DFT results

HSE06 ΔSCF predicts that a Si atom (bonded to 2 O at 1.61 to 1.62 Å, 1 Si at 2.31 Å and 1 Ge at 2.38 Å; bonded to the added O; 0.9 Å into the Si0.75Ge0.25 from the interface) at interstitial O (charge 0; 0.3 Å into the Si0.75Ge0.25 from the interface) in a stack of Si$_{0.75}$Ge$_{0.25}$(110)/SiO$_2$ heterostructure with the Si$_{0.75}$Ge$_{0.25}$ epitaxially strained to Si (remark: atoms' shifts narrowly missed their lab check; one small model of the interface; the frozen core made Si's shifts 12% too large in test molecules) has a Si 2p CLS vs. the same atom with the defect absent of 0.58 eV.
ωB97M-V//ωB97X-D3(BJ) predicts that F⁺ fragment ion production via e⁻ + GaFCl → GaCl + F⁺ + 2e⁻ in the gas phase (remark: not checked against measurements) has a thermodynamic threshold energy at 0 K of 20.44 eV.
LAK with a full core hole on r2SCAN geometries gives an O atom (neighbours Ga at 1.90 Å (which has 4 O), Ga at 1.96 Å (3 O), Ga at 1.99 Å (4 O); 2.03 Å from the defect) at an O vacancy (charge 0; the missing O was bonded to 2 Ga and 1 Zn; nearest metals Ga at 1.7 Å, Ga at 1.8 Å, Zn at 1.9 Å, Zn at 2.9 Å and Zn at 3.6 Å) in low-density a-InGaZnO$_4$ model with ρ = 5.24 g·cm⁻³ (remark: such values missed their lab check; a learned potential made the glass) a defect-induced shift of the same atom's O K-edge onset of -0.22 eV and a change in oxygen K-edge X-ray absorption centroid energy from that of the same atom without the defect of -0.21 eV.
r2SCAN+SOC + Boltzmann transport with a constant relaxation time predicts that Hf2Ni2Sn [P4/mbm] (r2SCAN structure) (remark: the same calculation in r2SCAN missed its lab check on Hall coefficients for a constant mean free path; so anisotropic that a polycrystal's value can lie far from the mean) has a weak-field ordinary Hall coefficient at 295 K with the magnetic field along the a axis of 1.06 ×10⁻¹⁰ m³/C, a 295 K low-field ordinary Hall coefficient (B along c, electrons negative, holes positive) of 3.47 ×10⁻¹⁰ m³/C and a 295 K ordinary Hall coeff. (low field, avg. over directions, − for electrons, + for holes) of 1.86 ×10⁻¹⁰ m³/C.
HSE06 on r2SCAN+rVV10 geometries predicts that polar orthorhombic (Pca21) ZrO2 with Sc on 3.12% of the cation sites and Ta on 3.12% of the cation sites (stress-free, one quasi-random Zr30ScTaO64 cell, lowest unconstrained path found for polarization reversal in 32 formula units) (remark: not checked against measurements) has an energy barrier for polarization reversal of 38.7 meV per formula unit.
PBEsol predicts that AlN, layered hexagonal, buckling suppressed by constraint, Y dopant on 50% of cation sites (stress-free, one quasi-random Al24Y24N48 cell) (remark: not checked against measurements) has an a of 3.641 Å and a c-axis length of 4.655 Å.
PBEsol on rescaled r2SCAN geometries (VASP) predicts that C on P's site at the intrinsic stacking fault on (111) in AlP [F-43m] (charge -1, relative to its site in the bulk on the polar fault's lower-energy side) (remark: not checked against measurements; uncertain by about 0.005 eV from the potential step across the fault) has a site energy E$_{site}$ in hexagonal (ABA) stacking at a distance of 0.4 Å from the central plane of the fault in the anion-face direction of 0.030 eV, a relative energy of the site with local hexagonal stacking 2.8 Å from the fault midplane on the cation-face side of 0.046 eV and a segregation energy E$_{seg}$ (negative if favorable) in locally cubic stacking, 3.6 Å from the fault center on the anion-face side of 0.013 eV.
B2GP-PLYP-D3(BJ)//ωB97X-D3(BJ) predicts that CFCl⁺ formation from gas-phase CFClI (e⁻ + CFClI → CFCl⁺ + I + 2e⁻) (remark: not checked against measurements) has a thermodynamic threshold energy at 0 K of 11.29 eV.